optB88-vdW//rev-vdW-DF2 predicts that AlClF* → AlF* + Cl* on the Al-terminated Al₃Ta(110) surface (remark: the same calculation in rev-vdW-DF2 missed its lab check) has an energy barrier for the surface reaction from the adsorbed initial state of 0.72 eV.
HSE06 on r2SCAN geometries predicts that an H atom (neighbours Ga at 1.54 Å (which has 3 O); nearest O at 2.37 and 2.49 Å) at an O vacancy holding one H (charge -1; as H on metal; the missing O was bonded to 2 Ga and 1 Zn; nearest metals Ga at 1.6 Å, Zn at 1.7 Å, Ga at 2.1 Å, Ga at 3.1 Å and Zn at 3.5 Å) in a-InGaZnO₄ (cooling rate 3 K/ps) (remark: such values missed their lab check, which had only other elements; a learned potential made the glass; it may ionize in a larger cell; metals trap two of the electrons, and in HSE06 such forms are almost never as stable as charge +1) has a ²H C_Q of 0.077 MHz and a quadrupole asymmetry parameter η of 0.13.
r2SCAN predicts that 1/2[11̄0](111) slip in CuAu [P4/mmm] (remark: not checked against measurements) has an unstable stacking energy, atoms relaxed only perpendicular to the fault plane of 476 mJ/m², a normalised shear displacement at the peak of the γ-line, out-of-plane relaxation only of 0.5 and a τ_max (relaxed only along the normal) of 5.72 GPa.
r2SCAN+rVV10 predicts that the short-circuited Ru(0001)/Pca2_1-Hf₀.₅Zr₀.₅O₂(111)/Ru(0001) heterostructure (6 cation planes thick, ordered alloy, hcp Ru strained to fit the film, abrupt single-domain model, polarization counted from cubic fluorite, with 1/4 O removed for each outermost cation at its top interface, polarized toward the top interface, planes counted from the interface that the polarization points away from) (remark: not checked against measurements) has a mean QTAIM charge of the cations in cation plane 1 of 2.57 e, a mean QTAIM charge of the cations in cation plane 2 of 2.67 e, a mean QTAIM charge of the cations in cation plane 3 of 2.67 e, a mean QTAIM charge of the cations in cation plane 4 of 2.67 e, a mean QTAIM charge of the cations in cation plane 5 of 2.67 e and a mean QTAIM charge of the cations in cation plane 6 of 2.43 e.
HSE06 ΔSCF on r2SCAN geometries predicts that a hydroxyl's O at interstitial H (charge -1; with two electrons trapped on metals) in amorphous In-Ga-Zn oxide (In:Ga:Zn = 5:1:3) (remark: a learned potential made the glass; most sites may ionize in a larger cell; some sites aren't minima in HSE06; most sites include a lasting rearrangement of the glass; most sites are probably less stable than at charge +1) has a 1σ spread of the O 1s core-level binding-energy shift over 16 sites of 0.54 eV.
PBEsol gives wurtzite GaN with Gd on 16.7% of the cation sites (stress-free, one quasi-random Ga40Gd8N48 cell) (remark: not checked against measurements) a static dielectric tensor component ε11 = ε22 at constant strain (3 ∥ c) of 11.42 and a static relative permittivity εr along c at constant strain of 13.36.
r2SCAN with spin–orbit coupling + Boltzmann transport with a constant mean free path gives Lu₅Ge₃C [P6₃/mcm] (r2SCAN structure) (remark: not checked against measurements) an orbital contribution to the transverse MR ratio (3-axis avg., B·λ = 100 T·nm) of 3.0 %, an orbital contribution to the transverse MR ratio (3-axis avg., B·λ = 1000 T·nm) of 66 %, an orbital Δρ∥/ρ0 averaged over three axes at Bℓ = 100 T·nm of 1.3 % and an orbital Δρ∥/ρ0 averaged over three axes at Bℓ = 1000 T·nm of 21 %.
r2SCAN+rVV10//rev-vdW-DF2 predicts that the decomposition of *CCCCC to *CCCC and *C over γ-TiAl(110) with Al termination (remark: the same calculation in rev-vdW-DF2 missed its lab check; the saddle has no imaginary mode on a rigid slab; the slab's lower magnetic state isn't used) has an energy barrier for the surface reaction from the adsorbed initial state of 1.85 eV.